Simulation summary

WMoSSe3 (P21/m) by GW (G₀W₀@PBE) → calculated band gap Eg 1.24 eV
hexagonal ZrNi₇ (P-6m2) by MACE-MPA-0 (machine-learned potential) → elastic tensor component C44 55.40 GPa, VRH Poisson's ratio 0.351, isotropic aggregate VP 5.460 km/s, isotropic aggregate VS 2.618 km/s, Debye temperature derived from elastic moduli 382.1 K
tetragonal AuCuBi₂O₂S₂ (P-4m2), in the unit cell of AgCuBi₂O₂S₂ by rev-vdW-DF2 → threshold energy for strong absorption (10 per micrometer) 1.311 eV, reflectance at 589 nm 33.68 %, refractive index at 589 nm 3.476, k (589 nm) 0.965, refractive index at 193 nm 1.805, k (193 nm) 2.341
tetragonal PdAu₄Ag₃ (I4/mmm), biaxially strained by +2.4% in the (001) plane by SevenNet-l3i5 (machine-learned potential) → energy relative to the unstrained structure 4.619 meV per atom, mean in-plane stress (negative in compression) 1.594 GPa
tetragonal ordered Ga₀.₆Al₀.₄As (I-4m2) by HSE06 hybrid DFT (remark: doubtful: the k-mesh, or the interpolation on it, may be too coarse) → calculated min. direct gap 1.842 eV; vs lab value: Ga0.6Al0.4As (alloy, F-43m): band gap = 1.92 eV (film, 296 K, band-edge photoluminescence peak energy, composition by AES)
hexagonal WAu₅ (P-62m) by EAM (force field) → lowest optical phonon frequency at Γ (imaginary shown as negative) 49.60 cm^-1
MgNi6Ga (P4/mmm), on the lattice of MgPt6Ga by AM05 → magnetization M 0.27 μB/atom
triclinic C₄H₂₀B₄Cl₂N₂O₆ (P-1) by DD-RSH-CAM → calculated min. direct gap 8.330 eV
tetragonal Ba₂SeH₂ (I4/mmm), -1.6% [100] uniaxial strain by HSE06 hybrid DFT (remark: doubtful: two programs disagree under PBEsol) → directionally averaged hole effective mass (harmonic mean) 1.853 m₀
hexagonal Pt₅Ag (P-62m) by MN12-L → DOS within ~0.2 eV of EF 1.494 states/eV per atom
tetragonal Pt₂Pd₃Cu (P4/mmm), -0.8% [100] uniaxial strain by HSE06 hybrid DFT → calculated band gap Eg 0.00 eV
RhCu3Al4 (P4/mmm) by MACE-MPA-0 (machine-learned potential) → ΔEf -0.41 eV atom⁻¹
WRu4Ag3 (I4/mmm) by r2SCAN meta-GGA → ΔEf 0.55 eV atom⁻¹
HgO (P3221), +1.5% biaxial strain in the (10-10) plane by HSE06+D3 → calculated min. direct gap 2.865 eV, energy relative to the unstrained structure 0.856 meV per atom, mean in-plane stress (negative in compression) 0.734 GPa
tetragonal ordered Sc₀.₅In₀.₂₅Al₀.₂₅N (P4mm) by DFT (PBEsol) → lowest optical phonon frequency at Γ (imaginary shown as negative) -102.2 cm^-1
CuNb2Se6 (C2/m) by rev-vdW-DF2 → volume 21.9 Å³/atom